Compound, Symmetry, System, Theory, Remark, Result
gaseous BCl(NH3), -, name: amminechloroboron, PBE0-D3(BJ)//ωB97X-D3(BJ), not checked against measurements; the ion is at best metastable; a dipole-bound anion wouldn't show in this basis, AEA to a weakly bound anionic complex of fragments 0.02 eV
wurtzite GaN, P63mc, "interstitial Ir, net spin 0 μB at charge +3 and 1 μB at charge +2, in a metastable form at charge +2", DD-r²SCAN + one-dimensional multiphonon theory with HSE06 coupling, "one charge is never the lowest (negative U); the carrier changes its orbital on the way; the repulsion is overstated; such values missed their lab check badly, and real capture can be far faster", "direct NMP hole capture cross section, 300 K, charge state +2 7.6e-22 cm²"
ZrO2 (Pca2₁) doped with Te at 6.25% of the cation sublattice, -, "zero stress, single Zr30Te2O64 SQS, homogeneous polarization switching via Pbcm, O ions crossing the cation planes", DFT-LDA, the same calculation in r2SCAN+rVV10 missed its lab check; real films switch at far lower fields, "intrinsic coercive field from the maximum slope of the switching path, forward 16.0 MV/cm; homogeneous-switching coercive field from the path's steepest slope, backward 15.5 MV/cm"
alpha-quartz silicon dioxide, -, "pair made of a substitutional arsenic impurity at the silicon site and a substitutional carbon impurity at the oxygen site, charge 0, spin 1/2, about C1 symmetry, nucleus: O with 1 C at 1.35 Å and 1 Si at 1.64 Å, 1.35 Å from the atom with the most spin", HSE06 hybrid DFT, -, spin-up minus spin-down p occupation in the atom's PAW sphere 0.082 electrons
YNiAl, P-62m, r2SCAN structure, HSE06 + Boltzmann transport with a constant mean free path, the same calculation in r2SCAN missed its lab check; so anisotropic that a polycrystal's value can lie far from the mean, apparent carrier density 1/(e·abs(⟨RH⟩)) at 295 K 7.88 ×10²² cm⁻³; 295 K Hall mobility per nm of MFP 0.647 cm²/(V s)
the gas-phase dissociative ionization e⁻ + FeOCl2 → FeOCl + Cl⁺ + 2 e⁻, -, -, ωB97M-V//ωB97X-D3(BJ), not checked against measurements; the double hybrid and the other functionals disagree; a ground state's spin is unsure, thermochemical threshold at 0 K 15.18 eV
In in hcp Ru at the symmetric tilt grain boundary with boundary plane (10-11) and rotation axis [1-210], -, Γ = 1/0.66 atoms/nm², r2SCAN meta-GGA, this method missed its lab check, solute segregation energy to the lowest-energy site from a substitutional site in bulk Ru (negative if bound) -0.34 eV
the reaction CO2* → CO* + O* on Mo/Si-terminated tetragonal MoSi2(110), -, -, optB88-vdW//rev-vdW-DF2, the same calculation in rev-vdW-DF2 missed its lab check, "intrinsic activation energy of the surface step, from the adsorbed reactant 0.22 eV; transition-state energy referenced to the vapor-phase reactant -0.72 eV"
"nickel-doped o-HfO2 (Pbcn), dopant content 3.12% of cation sites, compensating oxygen-vacancy content 1.56% of oxygen sites", -, "cell and ions relaxed to zero stress, single Hf31NiO63 SQS cell", HSE06 on r²SCAN+rVV10 geometries, not checked against measurements, E − E_Pca2_1 9.8 meV per formula unit
adsorbed niobium cluster of 2 atoms on single-layer MoS2, -, "most stable cluster geometry obtained, surface reaction not included", DFT (PBEsol), "the same calculation in r2SCAN+rVV10 missed its lab check; the program warned about an electronic state; a cluster changed between flat and heaped in this method; the heaped form may be barely stable, or a saddle", Eb/n relative to isolated adatoms (positive = attractive) 1.31 eV; energy cost of splitting off one atom as an isolated adatom 2.63 eV; ΔE per atom relative to bulk metal 3.20 eV; energy released per atom on forming the adsorbed cluster from free gas-phase atoms (positive if exothermic) 4.51 eV
"bare CoSi2(111), ending in a Si-Co-Si trilayer", -, "Zr atom (bonded to 4 N, and to 3 Co of the surface) of intact adsorbed Zr(NMe2)4, coverage 0.91 per nm²", PBEsol ΔSCF on r²SCAN+rVV10 geometries, "its lab check passed, but had no case like this; its calibration, in a metal, may not carry over; less sure for a transition metal in a compound", "binding energy of the Zr 3d5/2 photoemission line (zero at the Fermi level, calibrated using one measured line) 180.30 eV"
tetragonal polymorph of HfO2 (P42/nmc), -, "on a (001) polar-phase template at +1% epitaxial strain, each phase in its own minimum-energy orientation", HSE06 on r²SCAN+rVV10 geometries, not checked against measurements, computed E_gap 6.37 eV
gaseous SnF4(NH3), -, name: amminetetrafluorotin, PBE0-D3(BJ)//ωB97X-D3(BJ), not checked against measurements, vertical IE 12.87 eV; adiabatic ionization energy (cation is a weakly bound complex of fragments) 10.60 eV; EA (vertical) 0.62 eV; EA (adiabatic) 1.48 eV; vertical electron detachment energy of the anion 2.96 eV
a-InGaZnO4 cooled at a rate of 3 × 10¹² K/s, -, "O atom (bonded to 1 In and 3 Zn; 3.99 Å from the defect) at interstitial H (charge +1; as a hydroxyl; nearest metals Zn at 2.3 Å, Ga at 2.4 Å, Zn at 2.4 Å, In at 2.6 Å and Zn at 2.7 Å)", LAK on r²SCAN geometries, "such values missed their lab check; a learned potential made the glass; the sign means little, as η is near 1", electric quadrupole coupling constant C_Q of the O-17 nucleus -2.23 MHz
Pca2₁ ZrO2 with Gd on 3.12% and Nb on 3.12% of the cation sites, -, "cell and ions relaxed to zero stress, single Zr30GdNbO64 SQS cell", r2SCAN meta-GGA, not checked against measurements, mean high-frequency relative permittivity 5.06
bare TiN(100), -, "N atom (in C9H24HfN3; bonded to 2 C and Hf) of the adsorbed product of the step Hf(NEtMe)4 → Hf(NEtMe)3* + NEtMe*, coverage 0.86 per nm²", RPBE ΔSCF on r²SCAN+rVV10 geometries, "its lab check passed, but had no case like this; the product may have lower forms; the hole is probably overscreened in this small cell", "binding energy of the N 1s photoemission line (zero at the Fermi level, calibrated using one measured line) 399.04 eV; ΔBE(N 1s) vs. the substrate peak 1.82 eV"